InGaAs2 (R3m) by PBEsol → softest optical mode frequency at q = 0 (negative if unstable) 36.18 cm⁻¹, mean phonon thermal conductivity κph at a temperature of 300 K 12.91 W m⁻¹ K⁻¹, phonon thermal conductivity perpendicular to the c-axis at 300 K 13.92 W m⁻¹ K⁻¹, direction-averaged lattice contribution to the thermal conductivity at 300 K with every element isotopically pure 12.99 W m⁻¹ K⁻¹; vs observed: In0.5Ga0.5As (alloy, F-43m): thermal conductivity 0.05 W/(cm K) (polycrystal, lattice part, minimum of the alloy series)
Zn6SeSTe4 (I222, orthorhombic), -0.8% equibiaxial strain in (010) by PBEsol → softest optical mode frequency at q = 0 (negative if unstable) 42.78 cm⁻¹
Sc3S2 (R-3m, rhombohedral) by HSE12 → softest optical mode frequency at q = 0 (negative if unstable) 145.5 cm⁻¹
TiRuCoGa (F-43m, cubic) by LDA → softest optical mode frequency at q = 0 (negative if unstable) 236.0 cm⁻¹
HfZrLiZn (P4mm, tetragonal) by PBEsol → softest optical mode frequency at q = 0 (negative if unstable) 99.90 cm⁻¹, phonon contribution to the basal-plane electrical resistivity at 300 K 49.83 micro-ohm cm, phonon contribution to the c-axis resistivity at 300 K 45.68 micro-ohm cm, electron-phonon coupling strength λ 0.561, conduction-electron mean free path at 300 K 2.776 nm
Hf2ZnGa5 (Cmmm, orthorhombic) by HSE06 → softest optical mode frequency at q = 0 (negative if unstable) 21.45 cm⁻¹
BaMn2Bi2 (I4/mmm, tetragonal), P = 0.5 GPa by PBEsol → softest optical mode frequency at q = 0 (negative if unstable) 45.64 cm⁻¹
BaScAgS2Se (Cmcm, orthorhombic), P = 3 GPa by r2SCAN → softest optical mode frequency at q = 0 (negative if unstable) 47.54 cm⁻¹, ⟨ε∞⟩ 7.021, direction-averaged n(0) 2.650
η-AuSn4 (Ccce, orthorhombic), +1.5% axial strain in the [100] direction by PBEsol → softest optical mode frequency at q = 0 (negative if unstable) 29.73 cm⁻¹
aluminium monoxycarbide (R-3m, rhombohedral), (11-20) biaxial strain, ε∥ = +3%, ε⊥ = 0 by HSE06 → softest optical mode frequency at q = 0 (negative if unstable) 135.1 cm⁻¹
CeFeGe3 (I4mm, tetragonal) by CHGNet 0.3.0 (machine-learned potential) → softest optical mode frequency at q = 0 (negative if unstable) 37.79 cm⁻¹
CdPb2S3 (Immm), on the lattice of MgPb2S3 by r2SCAN → softest optical mode frequency at q = 0 (negative if unstable) 22.90 cm⁻¹